Computed values

| formula | symmetry | method | calculated band gap [eV] |
|---|---|---|---|
| CsRb4I5 | Immm | HSE06 hybrid DFT | 4.79 |
| Zr<sub>2</sub>SO<sub>3</sub>I<sub>4</sub> | P1, No. 1 | HSE06+D3 | 3.09 |